First-principles data

When tetragonal HfZr₂Pd (P4/nmm) is calculated with DFT-r2SCAN, the bulk modulus K is 117 GPa. When Ga4Ti4Ta3NbO24 (Pm) is calculated with r2SCAN+rVV10, the E_form is -2.92 eV per atom. We ran DFT-r2SCAN on the orthorhombic Co₃TiO₈(010) surface (Immm) and found that its surface energy per unit area is 0.84 J/m2. When the monoclinic TiRu₃O₈(111) surface (P2₁/c) is calculated with DFT-r2SCAN, the WF is 5.65 eV. When TlH2PO4 (P-1) is calculated with r2SCAN+rVV10, the calculated density is 4.98 g/cc, the signed distance to the hull of all other phases (positive above) is -15 meV atom⁻¹ and the cohesive energy is 4.44 eV per atom. Experiment gives TlH2PO4 (monoclinic, P21/c) a density of 4.726 g/cm³. When cubic HfP₂O₆ (Pa-3) is calculated with DFT-r2SCAN, the calculated density is 4.11 g/cc, the signed distance to the hull of all other phases (positive above) is 31 meV atom⁻¹ and the cohesive energy is 6.15 eV per atom. When monoclinic MgSi₂O₅ (P2/c) is calculated with DFT-HSE06, the calculated E_g is 6.82 eV. When ZrTiRu2Rh2Al2 (P-4m2) (temperature: 300) is calculated with DFT-r2SCAN, the four-phonon (4ph) share of scattering among the phonons responsible for heat transport at 300 K from the Peierls–Boltzmann equation in r2SCAN is 3.0 % and the Λ at κ_cum/κ_L = 0.5 (r2SCAN phonon BTE, 300 K) is 53.0 nm. We ran DFT-r2SCAN on SrHfTi2O7 (I-4m2) and found that its average volume per atom is 12.2 Å3/atom. We ran Boltzmann equation in PET-OMat, on a structure that the potential relaxed and DFT didn't on SrLaMgTaN4 (P21/c) (temperature: 300) and found that its average phonon thermal conductivity at 300 K from Boltzmann transport with an ML potential is 3.86 W/m·K, its largest principal value of the lattice thermal conductivity tensor at 300 K (machine learning interatomic potential, phonon BTE) is 4.68 W/m·K, its smallest eigenvalue of κ_lat (ML potential, phonon BTE, T = 300 K) is 2.68 W/m·K, its κ_L anisotropy (max/min) at 300 K from the phonon BTE with an ML potential is 1.75, its mean lattice contribution to the thermal conductivity at 300 K with all elements monoisotopic (Boltzmann equation, machine-learnt potential) is 3.87 W/m·K and its mode-averaged relative phonon linewidth ⟨Γ/ω⟩ (MLFF + BTE, 300 K) is 1.97 %. We ran DFT-r2SCAN on the orthorhombic Zn₃CrN₄(110) surface (Pmn2₁) (nonmagnetic calculation) and found that its surface energy per unit area is 1.09 J/m2. When rhombohedral ZnAl₁₀O₁₆ (R3m) is calculated with DFT-r2SCAN, the E_form is -3.17 eV per atom.